DFT results

Formula, Space group, Case, Method, Remark, Result
an adatom of Al on free-standing monolayer 1T-HfS2, -, -, r²SCAN+rVV10, a further charge may be stable, q at EF = E_VBM + Eg/2 1 e
amorphous In-Ga-Zn oxide (In:Ga:Zn = 1:2:1), -, "In atom (bonded to 5 O at 2.08 to 2.27 Å), defect-free, quenched sample 1", r2SCAN meta-GGA, "such values missed their lab check, which had only other elements; a learned potential made the glass", C_Q (e²qQ/h) of ¹¹⁵In -164 MHz; electric-field-gradient (EFG) asymmetry η 0.43
3C-SiC (F-43m) with N on 1.56% of the C sites (7.6×10²⁰ cm⁻³), -, "periodic array of neutral dopants, at the undoped r2SCAN lattice, no spin-orbit coupling", LAK on r²SCAN geometries, the same calculation in HSE06 missed its lab check, calculated band gap change of the undoped host at the same electron concentration in a jellium background -0.025 eV; optical mass of the pristine host at the same free-electron density with compensating jellium 0.350 m0; bare plasma energy of the jellium-doped host at the same electron density 1.72 eV
Pca2₁ Hf0.5Zr0.5O2 with In on 12.5% and Ta on 12.5% of the cation sites, -, "zero stress, single Hf12Zr12In4Ta4O64 SQS, single domain, axis 1 ∥ long axis, axis 3 ∥ P (fluorite reference)", r2SCAN meta-GGA, not checked against measurements, C44 87 GPa; C55 77 GPa; C66 118 GPa
wurtzite GaN alloyed with Y at 41.7% of the cation sites, -, "relaxed lattice parameters and positions (zero stress), one Ga28Y20N48 SQS, no configurational averaging", r²SCAN+rVV10, this method missed its lab check, ε∞ perpendicular to c 6.12; out-of-plane optical dielectric constant (parallel to c) 6.13
interstitial B at a Σ5 (210)[001] symmetric tilt grain boundary in C1-structured NiSi2, -, one impurity atom per 1.30 nm², DFT (PBEsol), not checked against measurements; the fracture surfaces are metastable; the cut leaves faces that lie above the crystal's plain ones, "ΔW_sep per solute atom (Rice-Wang), as-cleaved solute site, negative for embrittlement 0.29 eV"
Ti(OiPr)4 adsorbed on bare bixbyite In2O3(111), -, "coverage 0.56 per nm², intact", r²SCAN+rVV10, not checked against measurements, "E_slab+ads − E_slab − E_ads,free -3.18 eV"
(111)/(110) interphase boundary between fcc aluminum and CsCl-structure NiAl, -, "bottom-to-top order, 10:6 surface-cell match, maximum strain 0.7%, 19° twist between close-packed rows of successive crystals", r2SCAN meta-GGA, an idealized interface, "vertical spacing between the top Al plane and the bottom NiAl plane 2.19 Å; shortest Al-Al distance (between the lower Al and the upper NiAl) 2.63 Å; minimum Al-Ni interatomic distance, lower Al to upper NiAl 2.36 Å"
O vacancy in the vicinity of the a-InGaZnO4/a-HfO2 interface, -, "at a depth of 0.7 Å in amorphous InGaZnO4 from interface 1, with 1 Hf, 1 In and 1 Zn nearest neighbors, EF = E_VBM of a-InGaZnO4, relative to molecular O2", HSE06 hybrid DFT, one site in one model; a nearby site is lower; a lower state of another sort isn't counted; not checked against measurements, E_f (q = +1) 1.79 eV
Mo self-diffusion along the Σ13 (431)[-111] symmetric tilt grain boundary in bcc Mo, -, -, DFT (PBEsol), the same calculation in r2SCAN missed its lab check, "formation energy of a Mo vacancy, E_f^vac 1.73 eV; molybdenum self-interstitial formation energy 2.17 eV"
Pca2₁ HfO2 with Y on 3.12% and Ta on 3.12% of the cation sites, -, "σ = 0, Hf30YTaO64 SQS (one configuration), homogeneous P reversal through Pbcm, O anions traversing the metal planes", DFT (PBEsol), the same calculation in r2SCAN+rVV10 missed its lab check; real films switch at far lower fields, "intrinsic switching field from the maximum slope of the energy path, forward 19.6 MV/cm; intrinsic coercive field from the maximum slope of the switching path, backward 20.1 MV/cm"
non-crystalline In–Ga–Zn oxide with [In]:[Ga]:[Zn] = 1:3:2, -, "In atom (bonded to 5 O and 1 H; to 6 O without the defect; 1.81 Å from the defect) at interstitial H (charge -1; as H on metal; nearest metals Zn at 1.7 Å, In at 1.8 Å, Ga at 2.8 Å, In at 3.2 Å and Zn at 3.2 Å)", LAK on r²SCAN geometries, "such values missed their lab check, which had only other elements; a learned potential made the glass; the structure isn't a minimum in HSE06; usually not the lowest form at this charge", C_Q (e²qQ/h) of ¹¹⁵In 297 MHz
monolayer MoS2 with 5.7 S per nm² replaced by F, -, 1.40 nm^2 surface supercell, r²SCAN+rVV10, "a rebuilt layer, which a real surface needn't reach; from a provisional projection", mean F-Mo ICOHP for added F bonded to 3 Mo -1.94 eV; mean F-Mo bond order (ICOBI) for added F bonded to 3 Mo 0.21
β-Si3N4, "P63/m, No. 176", substitutional Fe on the Si site (FeSi), DD-RSH-CAM, less sure for a partly filled d or f shell; this method missed its lab check, acceptor level (−1/0) above Ev 1.37 eV; acceptor level (−1/0) below Ec 5.51 eV; double acceptor level (−2/−1) above Ev 4.66 eV; double acceptor level (−2/−1) below Ec 2.23 eV
the gas-phase ion-pair formation e⁻ + YCl2(NHMe) → YCl(NHMe)⁺ + Cl⁻ + e⁻, -, -, B2GP-PLYP-D3(BJ)//ωB97X-D3(BJ), not checked against measurements, 0 K thermochemical threshold energy 7.76 eV
Sc5Ge3, "P63/mcm, No. 193", relaxed using the r2SCAN functional, DFT (PBEsol), -, "resistivity–mean free path product for transport along a, constant-λ approximation 38.0 ×10⁻¹⁶ Ω m²; resistivity–mean free path product for transport along c, constant-λ approximation 28.8 ×10⁻¹⁶ Ω m²; ρ·λ (constant-MFP model, with ρ taken as 3/Tr σ) 34.4 ×10⁻¹⁶ Ω m²"
"polar orthorhombic (Pca21) ZrO2 with Y on 12.5% of the cation sites and compensating vacancies on 3.12% of the O sites, with the dopants clustered on neighbouring sites", -, "stress-free, Zr28Y4O62 cell, single domain, axis 1 the long one and 3 along the polarization as counted from fluorite", HSE06 hybrid DFT, not checked against measurements; the polar phase is strongly distorted, C44 70 GPa; C55 58 GPa; C66 87 GPa
the aqueous equilibrium [Zn(C2H4NO2)(H2O)4]⁺ ⇌ [Zn(C2H4NO2)(OH)(H2O)3] + H⁺, -, "ligand, in any protonation state: glycinate", ωB97M-V/C-PCM//B3LYP-D4 with no outer waters and a literature proton hydration energy, the same calculation in ωB97M-V/SMD missed its lab check, acid ionization constant (pK_a) at 25 °C 9.2
a-SiOCN containing 11 at.% H (Si40O40N18C10H14 cell), -, "one NH3 molecule, one simulation cell's bottleneck, Si10C4O6 ring, centered 1.13 Å from the closest atom of the pristine glass, closest contact H···H = 1.95 Å", r²SCAN+rVV10, the glass is a bond-switching model, hop distance over the barrier 4.4 Å; largest shift in position of a glass atom from before to after the hop 0.5 Å; activation energy for that single hop out of the shallower well (coarser computational settings) 0.78 eV; activation energy for that single hop out of the deeper well (coarser computational settings) 0.85 eV
a free-standing (110) film of 6 cation layers cut from tetragonal (P42/nmc) HfO2, -, "indexed on a 3.6 × 3.6 × 5.2 Å cell, in-plane lattice relaxed, with areas as cut, bare, held to its symmetry", r²SCAN on r²SCAN+rVV10 geometries, not checked against measurements; keeps its phase only while its symmetry is held, surface energy (mean of both faces) 1.93 J m⁻²; E − E(bulk monoclinic P21/c) 670.5 meV per cation; size of the vacuum-level shift from one face to the other 0.00 eV
Si in place of one Ru atom 0.2 Å below the Ru/Si-terminated CsCl-type RuSi(110) surface, -, -, rev-vdW-DF2, this method missed its lab check on pure metals, "Si-for-Ru substitution energy vs. solid silicon and ruthenium 1.65 eV; E_seg (vs. equivalent site 4.2 Å deep, negative when this site is preferred) -1.73 eV"
non-crystalline Ga-Zn oxide of metal composition Ga:Zn = 5:1, -, "O atom (bonded to 3 Ga at 1.81 to 1.96 Å), sample 1, generated by quenching, no defect introduced", r2SCAN meta-GGA, "such values missed their lab check; a learned potential made the glass; the sign means little, as η is near 1", ¹⁷O C_Q 5.14 MHz; electric-field-gradient (EFG) asymmetry η 0.90
gaseous TeHI, -, name: hydridoiodotellurium, binary-encounter-Bethe (BEB) theory on Hartree-Fock orbitals with an ωB97M-V threshold, not checked against measurements, total electron ionization cross section at 70 eV 10.7 Å²; total electron ionization cross section at 100 eV 9.69 Å²; total electron ionization cross section at 200 eV 6.91 Å²; total electron ionization cross section at 500 eV 3.74 Å²; total electron ionization cross section at 1000 eV 2.19 Å²
wurtzite GaN alloyed with Sc at 37.5% of the cation sites, -, "unstressed single-domain crystal, disorder represented by a single Ga30Sc18N48 quasirandom cell", DFT-LDA, the same calculation in r2SCAN+rVV10 missed its lab check, "piezoelectric charge constant d33 17.7 pm/V; piezoelectric charge constant d31 -6.9 pm/V; piezoelectric charge constant d15 -3.6 pm/V; d33,f (clamped film, along c) 9.10 pm/V"
bare Al(111), -, "Si atom (in ClH2Si; bonded to 2 H and Cl, and to Al of the surface) of reacted SiH2Cl2 (split into ClH2Si (on Al) and Cl (on Al)), coverage 0.91 per nm²", RPBE ΔSCF on r²SCAN+rVV10 geometries, "its lab check passed, but had no case like this; other products may be lower", binding energy Eb of the silicon 2p3/2 level with respect to the Fermi energy after calibration to one experimental line 100.33 eV
isolated neutral Li–I atom pair, -, "state: lowest found, energy reference: free atoms", scalar-relativistic LDA, not checked against measurements, potential energy of interaction with the atoms 0.1 Å apart 10564.6 eV; potential energy of interaction with the atoms 0.125 Å apart 7305.5 eV; potential energy of interaction with the atoms 0.15 Å apart 5342.8 eV; potential energy of interaction with the atoms 0.2 Å apart 3172.6 eV; potential energy of interaction with the atoms 0.25 Å apart 2017.0 eV; potential energy of interaction with the atoms 0.3 Å apart 1337.9 eV
unimolecular gas-phase decomposition of ZrF4(C2H4) to ZrF4 + C2H4, -, -, ωB97M-V//ωB97X-D3(BJ), not checked against measurements, bond dissociation energy (BDE) at 0 K 0.33 eV
zinc-blende SiGe, F-43m, "Ga on Si's site next to interstitial H, an ordered alloy, in its lowest form at each charge", HSE06 hybrid DFT, the pair may not be bound; not checked against measurements, transition level (−2/0) above Ev 1.06 eV; linear pressure coefficient of ε(0/-2) − E_VBM -21 meV/GPa; pressure derivative of the (0/-2) level depth below the conduction-band minimum 4 meV/GPa
TiAl, P4/mmm, slip by 1/2[10-1] on (111), PBEsol on r²SCAN geometries, not checked against measurements, unstable SFE with out-of-plane relaxation only 918 mJ/m²; GSFE at full slip (normal relaxation only) 706 mJ/m²
P42/nmc tetragonal ZrO2 containing 3.12% magnesium and 6.25% tantalum on the metal sites, -, "relaxed lattice parameters and positions (zero stress), one Zr29Ta2MgO64 SQS, no configurational averaging", r²SCAN+rVV10, -, Ta effective coordination number 4.7; average length of bonds to Ta 1.955 Å; Zr effective coordination number 6.7; average length of bonds to Zr 2.153 Å; Mg effective coordination number 5.4; average length of bonds to Mg 2.114 Å
gaseous CuI2, -, name: copper diiodide, ωB97M-V//ωB97X-D3(BJ), not checked against measurements; the double hybrid and the other functionals disagree, EA (adiabatic) 4.18 eV
the reaction MoOI4* → MoOI3* + I* on Si-terminated hexagonal MoSi2(10-11), -, -, harmonic transition-state theory on r²SCAN+rVV10//rev-vdW-DF2, the same calculation in rev-vdW-DF2 missed its lab check on barriers; the saddle has no imaginary mode on a rigid slab; the saddle is mainly another motion than the bond's breaking; further bonds break past the saddle, log10 k_fwd (s⁻¹) at 200 °C 11.3; log10 k_fwd (s⁻¹) at 300 °C 11.5; log10 k_fwd (s⁻¹) at 400 °C 11.6; log10 of the reactive sticking coefficient at 300 °C 0.0